Computed values

With DFT-r2SCAN, we obtain for Mg on B's site next to O on N's site in BN [F-43m] (in its lowest form at each charge) (remark: not checked against measurements) a lowest principal elastic dipole moment at charge 0 (positive sign: defect expands the lattice) of 22.3 eV, a median of the three elastic dipole tensor eigenvalues for the defect with charge 0 (positive when the crystal tends to expand) of 23.8 eV and a largest principal value of the elastic dipole tensor in charge state 0 (positive for lattice expansion) of 23.8 eV.
With DFT-HSE06, we obtain for Zrᵢ in cubic scandium sesquioxide (in the lowest form on its migration path) (remark: not checked against measurements) a lowest diagonal component of the elastic dipole tensor in its principal axes, for charge state +4 and a Fermi level at the valence band edge (positive if it swells the crystal) of 17.0 eV, a middle eigenvalue of the elastic dipole tensor, charge state +4, E_F at the valence band maximum (positive for lattice expansion) of 18.3 eV and a highest elastic dipole principal value for the defect with charge +4, Fermi level at the top of the valence band (expansion positive) of 21.6 eV.
With DFT-r2SCAN, we obtain for Se on P's site next to a vacancy of In in zinc-blende InP [F-43m] (in its lowest form at each charge) (remark: the spin is unsure) a lowest principal elastic dipole moment at charge 0 (positive sign: defect expands the lattice) of -5.8 eV, a median of the three elastic dipole tensor eigenvalues for the defect with charge 0 (positive when the crystal tends to expand) of -5.4 eV and a largest principal value of the elastic dipole tensor in charge state 0 (positive for lattice expansion) of -0.6 eV.
With DFT-HSE06, we obtain for In_Sn-Ga_Sn in rutile tin(IV) oxide [P4₂/mnm, tetragonal] (in its lowest form at each charge) (remark: the pair may not be bound; not checked against measurements) a lowest diagonal component of the elastic dipole tensor in its principal axes, for charge state -2 and a Fermi level at the valence band edge (positive if it swells the crystal) of 0.2 eV, a middle eigenvalue of the elastic dipole tensor, charge state -2, E_F at the valence band maximum (positive for lattice expansion) of 0.6 eV and a highest elastic dipole principal value for the defect with charge -2, Fermi level at the top of the valence band (expansion positive) of 3.5 eV.
Calculations on V_O-Si_Ge in tetragonal germanium(IV) oxide (in its lowest form at each charge) with DFT-HSE06 (remark: not checked against measurements) yield a lowest principal elastic dipole moment at charge 0 (positive sign: defect expands the lattice) of -16.6 eV, a median of the three elastic dipole tensor eigenvalues for the defect with charge 0 (positive when the crystal tends to expand) of -1.4 eV and a largest principal value of the elastic dipole tensor in charge state 0 (positive for lattice expansion) of 4.4 eV.
Calculations on Nᵢ-Fe_Ga in alpha-gallium mononitride (in its lowest form at each charge) with DFT-r2SCAN (remark: not checked against measurements) yield a lowest diagonal component of the elastic dipole tensor in its principal axes, for charge state -1 and a Fermi level at the valence band edge (positive if it swells the crystal) of 9.5 eV, a middle eigenvalue of the elastic dipole tensor, charge state -1, E_F at the valence band maximum (positive for lattice expansion) of 12.1 eV and a highest elastic dipole principal value for the defect with charge -1, Fermi level at the top of the valence band (expansion positive) of 15.0 eV.
Calculations on V_Si-O_C in 3C-carborundum (in its lowest form at each charge) with DD-r2SCAN (remark: not checked against measurements) yield a lowest diagonal component of the elastic dipole tensor in its principal axes, for charge state -1 and a Fermi level at the valence band edge (positive if it swells the crystal) of -6.1 eV, a middle eigenvalue of the elastic dipole tensor, charge state -1, E_F at the valence band maximum (positive for lattice expansion) of 0.6 eV and a highest elastic dipole principal value for the defect with charge -1, Fermi level at the top of the valence band (expansion positive) of 3.0 eV.
Calculations on Hf on Ga's site in zinc-blende GaAs [F-43m] (in its lowest form at each charge) with DD-r2SCAN yield a lowest principal elastic dipole moment at charge 0 (positive sign: defect expands the lattice) of 3.9 eV, a median of the three elastic dipole tensor eigenvalues for the defect with charge 0 (positive when the crystal tends to expand) of 6.9 eV and a largest principal value of the elastic dipole tensor in charge state 0 (positive for lattice expansion) of 6.9 eV.
With DD-r2SCAN, we obtain for Cl on O's site next to Y on Zr's site in monoclinic ZrO2 [P21/c] (in its lowest form at each charge) (remark: the supercell may bias an open shell's anisotropy; unreliable, as a carrier is only weakly bound; not checked against measurements) a lowest diagonal component of the elastic dipole tensor in its principal axes, for charge state -1 and a Fermi level at the valence band edge (positive if it swells the crystal) of 6.9 eV, a middle eigenvalue of the elastic dipole tensor, charge state -1, E_F at the valence band maximum (positive for lattice expansion) of 17.5 eV and a highest elastic dipole principal value for the defect with charge -1, Fermi level at the top of the valence band (expansion positive) of 28.4 eV.
With DFT-r2SCAN, we obtain for Al on Hf's site next to interstitial Cu in monoclinic HfO2 [P21/c] (in its lowest form at each charge) (remark: not checked against measurements) a lowest diagonal component of the elastic dipole tensor in its principal axes, for charge state +2 and a Fermi level at the valence band edge (positive if it swells the crystal) of -5.4 eV, a middle eigenvalue of the elastic dipole tensor, charge state +2, E_F at the valence band maximum (positive for lattice expansion) of 2.3 eV and a highest elastic dipole principal value for the defect with charge +2, Fermi level at the top of the valence band (expansion positive) of 6.0 eV.
Calculations on P_Si-B_Si in hafnon (hafnium(IV) silicate) (in its lowest form at each charge) with DFT-r2SCAN (remark: the pair may not be bound; not checked against measurements) yield a lowest diagonal component of the elastic dipole tensor in its principal axes, for charge state -2 and a Fermi level at the valence band edge (positive if it swells the crystal) of -2.7 eV, a middle eigenvalue of the elastic dipole tensor, charge state -2, E_F at the valence band maximum (positive for lattice expansion) of -1.8 eV and a highest elastic dipole principal value for the defect with charge -2, Fermi level at the top of the valence band (expansion positive) of 1.9 eV.
Calculations on S_N-Be_Al in 2H-aluminium nitride (in its lowest form at each charge) with DFT-r2SCAN (remark: not checked against measurements) yield a lowest principal elastic dipole moment at charge 0 (positive sign: defect expands the lattice) of 7.9 eV, a median of the three elastic dipole tensor eigenvalues for the defect with charge 0 (positive when the crystal tends to expand) of 8.1 eV and a largest principal value of the elastic dipole tensor in charge state 0 (positive for lattice expansion) of 11.1 eV.
Calculations on V_La-N_O in rhombohedral perovskite lanthanum aluminium oxide (in its lowest form at each charge) with DFT-r2SCAN (remark: rough, as the host's stress is far from linear; the supercell may bias an open shell's anisotropy; not checked against measurements) yield a lowest diagonal component of the elastic dipole tensor in its principal axes, for charge state +1 and a Fermi level at the valence band edge (positive if it swells the crystal) of -1.9 eV, a middle eigenvalue of the elastic dipole tensor, charge state +1, E_F at the valence band maximum (positive for lattice expansion) of 4.7 eV and a highest elastic dipole principal value for the defect with charge +1, Fermi level at the top of the valence band (expansion positive) of 8.0 eV.
With DFT-r2SCAN, we obtain for Mg_Hf-C_O in ordered Hf₀.₅Zr₀.₅O₂ [Pc, monoclinic] (an ordered alloy, in its lowest form at each charge) (remark: not checked against measurements) a lowest diagonal component of the elastic dipole tensor in its principal axes, for charge state -2 and a Fermi level at the valence band edge (positive if it swells the crystal) of -3.7 eV, a middle eigenvalue of the elastic dipole tensor, charge state -2, E_F at the valence band maximum (positive for lattice expansion) of 15.4 eV and a highest elastic dipole principal value for the defect with charge -2, Fermi level at the top of the valence band (expansion positive) of 19.6 eV.
With DD-r2SCAN, we obtain for N_O-Ga_Al in sapphire (aluminum(III) oxide) (in its lowest form at each charge) (remark: not checked against measurements) a lowest diagonal component of the elastic dipole tensor in its principal axes, for charge state -1 and a Fermi level at the valence band edge (positive if it swells the crystal) of 3.6 eV, a middle eigenvalue of the elastic dipole tensor, charge state -1, E_F at the valence band maximum (positive for lattice expansion) of 13.0 eV and a highest elastic dipole principal value for the defect with charge -1, Fermi level at the top of the valence band (expansion positive) of 14.6 eV.
Calculations on Hᵢ-Zn_Ga in beta-gallium sesquioxide (in its lowest form at each charge) with DD-r2SCAN (remark: the supercell may bias an open shell's anisotropy; not checked against measurements) yield a lowest diagonal component of the elastic dipole tensor in its principal axes, for charge state +1 and a Fermi level at the valence band edge (positive if it swells the crystal) of 5.4 eV, a middle eigenvalue of the elastic dipole tensor, charge state +1, E_F at the valence band maximum (positive for lattice expansion) of 8.3 eV and a highest elastic dipole principal value for the defect with charge +1, Fermi level at the top of the valence band (expansion positive) of 9.7 eV.
Calculations on N on O's site next to interstitial H in Si2N2O [Cmc21] (in its lowest form at each charge) with DFT-r2SCAN (remark: not checked against measurements) yield a lowest principal elastic dipole moment at charge 0 (positive sign: defect expands the lattice) of -1.5 eV, a median of the three elastic dipole tensor eigenvalues for the defect with charge 0 (positive when the crystal tends to expand) of 0.6 eV and a largest principal value of the elastic dipole tensor in charge state 0 (positive for lattice expansion) of 3.6 eV.
Calculations on Zr_Si-Sn_Si in alpha-quartz silicon(IV) oxide [P3₂21, trigonal] (in its lowest form at each charge) with DD-r2SCAN (remark: the pair may not be bound; not checked against measurements) yield a lowest principal elastic dipole moment at charge 0 (positive sign: defect expands the lattice) of 4.1 eV, a median of the three elastic dipole tensor eigenvalues for the defect with charge 0 (positive when the crystal tends to expand) of 5.6 eV and a largest principal value of the elastic dipole tensor in charge state 0 (positive for lattice expansion) of 14.3 eV.
Calculations on Zn_Ga-O_P in cubic gallium monophosphide (in its lowest form at each charge) with DFT-r2SCAN (remark: the pair may not be bound; not checked against measurements) yield a lowest diagonal component of the elastic dipole tensor in its principal axes, for charge state -2 and a Fermi level at the valence band edge (positive if it swells the crystal) of -15.4 eV, a middle eigenvalue of the elastic dipole tensor, charge state -2, E_F at the valence band maximum (positive for lattice expansion) of -10.5 eV and a highest elastic dipole principal value for the defect with charge -2, Fermi level at the top of the valence band (expansion positive) of 1.6 eV.
With DFT-r2SCAN, we obtain for Mo_C in carbon (C) [Fd3̄m, cubic] (in its lowest form at each charge) a lowest diagonal component of the elastic dipole tensor in its principal axes, for charge state -1 and a Fermi level at the valence band edge (positive if it swells the crystal) of 38.9 eV, a middle eigenvalue of the elastic dipole tensor, charge state -1, E_F at the valence band maximum (positive for lattice expansion) of 38.9 eV and a highest elastic dipole principal value for the defect with charge -1, Fermi level at the top of the valence band (expansion positive) of 46.3 eV.
With DFT-r2SCAN, we obtain for B on Si's site next to Pt on Si's site in diamond cubic Si [Fd-3m] (in its lowest form at each charge) a lowest principal elastic dipole moment at charge 0 (positive sign: defect expands the lattice) of -14.7 eV, a median of the three elastic dipole tensor eigenvalues for the defect with charge 0 (positive when the crystal tends to expand) of -14.7 eV and a largest principal value of the elastic dipole tensor in charge state 0 (positive for lattice expansion) of -7.2 eV.
With DFT-r2SCAN, we obtain for C on Si's site next to Hf on Si's site in β-Si3N4 [P63/m] (in its lowest form at each charge) (remark: not checked against measurements) a lowest principal elastic dipole moment at charge 0 (positive sign: defect expands the lattice) of -1.8 eV, a median of the three elastic dipole tensor eigenvalues for the defect with charge 0 (positive when the crystal tends to expand) of 0.4 eV and a largest principal value of the elastic dipole tensor in charge state 0 (positive for lattice expansion) of 24.3 eV.
Calculations on Hᵢ-Sc_Mg in periclase (magnesium monoxide) (in its lowest form at each charge) with DD-r2SCAN (remark: the pair may not be bound; not checked against measurements) yield a lowest diagonal component of the elastic dipole tensor in its principal axes, for charge state +2 and a Fermi level at the valence band edge (positive if it swells the crystal) of 8.5 eV, a middle eigenvalue of the elastic dipole tensor, charge state +2, E_F at the valence band maximum (positive for lattice expansion) of 13.9 eV and a highest elastic dipole principal value for the defect with charge +2, Fermi level at the top of the valence band (expansion positive) of 13.9 eV.
With DD-r2SCAN, we obtain for N on Ge's site next to a vacancy of Ge in diamond-cubic Ge [Fd-3m] (in its lowest form at each charge) a lowest principal elastic dipole moment at charge 0 (positive sign: defect expands the lattice) of -28.3 eV, a median of the three elastic dipole tensor eigenvalues for the defect with charge 0 (positive when the crystal tends to expand) of -17.8 eV and a largest principal value of the elastic dipole tensor in charge state 0 (positive for lattice expansion) of 0.5 eV.